Computed values

formula	space group	case	theory	remark	result
wurtzite ZnO	P63mc	N on O's site next to a vacancy of Zn, charge +1, spin 1, about C1 symmetry, nucleus: Zn with 3 O at 1.93 to 1.96 Å and 1 N at 2.19 Å, 2.19 Å from the atom with the most spin	DFT-HSE06	-	quadrupole coupling constant of ⁶⁷Zn 27.9 MHz; η_EFG 0.26; net unpaired spin inside the atomic Voronoi polyhedron 0.051 electrons; spin-up minus spin-down s occupation in the atom's PAW sphere 0.008 electrons; p-projected spin magnetization within the atom's PAW sphere 0.018 electrons; atomic d spin population ρ_d (PAW sphere) 0.014 electrons
ZnGaInO4	P2/m, no. 10	Si–O defect pair (Si_Ga–O_i), Ga and Zn ordered in rows, charge 0, spin 1/2, about C1 symmetry, nucleus: Zn with 5 O at 2.00 to 2.28 Å, 2.36 Å from the atom with the most spin	PBEsol on HSE06 geometries	this charge is never the stable one	quadrupole coupling constant of ⁶⁷Zn -10.7 MHz; net unpaired spin inside the atomic Voronoi polyhedron 0.020 electrons